DFT results

We ran DFT-r2SCAN on rhombohedral C5MoSi3W in #160 and found that its lowest optical-branch frequency at the BZ center (negative for an imaginary mode) is 64.04 cm^-1.